DFT results

- dangling bond on an N atom bonded to two Si atoms close to the interface of nitrided SiO2 with Si(110), Fermi level at the VBM of Si, H2 molecules as reference, 0.2 Å into Si from interface 2: r²SCAN (remark: one site in one model; not checked against measurements) formation energy from the H-passivated site (charge -1) 2.13 eV